First-principles data

Al3B4N6As (R3m), +1.6% biaxial strain in the (0001) plane by PET-MAD-S 1.6 (machine-learned potential) → V/N 9 Å³ per atom
ordered Sn0.75Ge0.25O2 (Immm), -0.8% biaxial strain in the (001) plane by r²SCAN → lowest photon energy hν with α ≥ 10 μm⁻¹ 4.189 eV, reflectance (589 nm) 11.63 %, real refractive index (589 nm) 2.035, optical constant k at λ = 589 nm 0.002, real refractive index (193 nm) 2.320, optical constant k at λ = 193 nm 0.385
PbCd2ZnSe4 (Pm) by r2SCAN50 → calculated Eg 3.3 eV
Nb3C4 (Immm) by GGA-PBEsol → V/N 10 Å³ per atom
La3YLu2O9 (P3m1), -2% biaxial strain in the (10-10) plane by HSE06 → calculated minimum direct band gap 5.332 eV
YSc3In2N6 (Amm2), -2.4% biaxial strain in the (001) plane by rSCAN → harmonic average of the effective mass of holes over crystal directions 0.609 m_e, energy difference ΔE with respect to the unstrained lattice 17.40 meV/atom, mean in-plane stress σ∥ (positive = tensile) -9.625 GPa
crystalline borazine (BNH2), at 0.5 GPa by LDA → harmonic average of the effective mass of holes over crystal directions 7.208 m_e
Fe4CoGe2 (R-3m) by PBEsol+DMFT → maximum dynamically screened moment of a d shell in the paramagnetic state 1.999 μ_B, maximum short-time (τ = 0) d-shell moment 2.402 μ_B